Simulation summary

formula	system	functional	remark	result
bare Co(0001) slab	C atom (bonded to H and 2 C; one of 3 alike) of intact adsorbed benzene, coverage = 1.19/nm2	PBEsol ΔSCF on r2SCAN+rVV10 geometries	not checked against measurements	core-level C 1s binding-energy shift (relative to C bonded to H and 2 C in gaseous C6H6, after adding the adsorbate-free surface's work function) -0.60 eV
the transition state of the gas-phase reaction H2O + Si(OH)3(Si(OH)3) → SiH(OH)3 + Si(OH)4	singlet path; second reactant: a molecular model of an oxygen vacancy, which is an Si-Si bond; surface modeled: silica	ωB97X-D3(BJ)	-	d(H–O) of the breaking bond 1.00 Å; bond order (Mayer) of the H–O bond undergoing cleavage 0.80; Si–Si distance of the bond being broken 2.80 Å; Si-Si Mayer bond order (breaking bond) 0.61; interatomic distance R(H-Si) of the incipient bond 2.33 Å; Mayer bond order of the forming H-Si bond 0.19
amorphous In-Ga-Zn-O (In:Ga:Zn = 1:1:4)	Zn atom (with a share of the trapped electrons; neighbours O at 2.04, 2.11, 2.29 and 2.44 Å; nearest metal Ga at 2.44 Å; 5.19 Å from the defect) at an O vacancy holding one H (charge -1; as H on metal; the missing O was bonded to 2 Ga and 1 Zn; nearest metals Ga at 1.8 Å, Zn at 1.9 Å, Ga at 2.7 Å, Ga at 3.1 Å and Ga at 3.4 Å)	HSE06 ΔSCF on r2SCAN geometries	not checked against measurements; a learned potential made the glass; it may ionize in a larger cell; metals trap two of the electrons, and in HSE06 such forms are almost never as stable as charge +1; without the cell's charged background, about 0.2 eV higher per unit of positive charge	ΔBE(Zn 2p) relative to the Zn mean in the defect-free film -0.42 eV
a-Al2O3/ML-WSe2	O atom (bonded to 2 Al at 1.69 to 1.72 Å with an angle of 117°; 1.7 Å into the amorphous Al2O3 from the interface) in a stack	PBEsol ΔSCF on HSE06+D3(BJ) geometries	atoms' shifts narrowly missed their lab check; one small model of the interface	O 1s binding energy shift relative to the average inside the amorphous Al2O3 -1.72 eV; initial-state O 1s core-level shift with respect to the average line position inside the a-Al2O3 -1.44 eV; O 1s final-state shift vs. the mean BE inside the a-Al2O3 layer -0.28 eV
an As dangling bond (backed by three Ga) near the interface of HfO2 on GaAs(110)	1.2 Å into the GaAs from interface 2, the lower (110) face of GaAs against HfO2, total charge +1, reaction: among the atoms of As-H + H on an anion, a step that breaks As-H and O-H and forms As-H and As-H	r2SCAN meta-GGA	one path at one site in one model; a more direct path may be much lower; the end differs between HSE06 and r2SCAN; only H's modes are counted; not checked against measurements	zero-point energy correction to the forward activation energy, with hydrogen -0.131 eV; ZPE(TS) − ZPE(initial state), D isotope -0.093 eV; zero-point vibrational energy correction to the reverse activation barrier, ordinary hydrogen (¹H) -0.024 eV; ΔZPE of the reverse barrier with deuterium -0.017 eV; zero-point energy contribution to ΔE of reaction, with hydrogen -0.107 eV; zero-point energy contribution to ΔE of reaction, with deuterium -0.075 eV
breaking of the Si-O bond in a cluster model of SiO2, Si(OH)2F-OSiH3, on reaction with HF in the aqueous phase	no further explicit waters, etchant at 1 mol/L, associative path	LC-ωPBE-D3(BJ)/SMD//B3LYP-D4	this method missed its lab check; the change with temperature is unreliable	base-10 logarithm of the per-bond Eyring rate in s⁻¹ at 80 °C and an etchant concentration of 1 mol L⁻¹ -2.0
P impurity at the Σ5 (210)[001] symmetric tilt grain boundary in face-centered cubic Ir	segregation site: most open Ir, boundary area per solute atom = 0.83 nm²	r2SCAN meta-GGA	this method missed its lab check	impurity segregation energy with respect to the substitutional position in bulk Ir (negative = attractive) -0.81 eV
hcp Ru(0001) after random deposition of 7.9 C atoms per nm² and a subsequent anneal	mean value from 2 model surfaces, 101 Å² per periodic surface cell	r2SCAN + Boltzmann transport	this method missed its lab check	diffusivity of surface scattering, 1 - p (0 if perfectly specular) 0.810; resistivity increase due to surface scattering times film thickness, per surface, for thick films 5.79 μΩ cm nm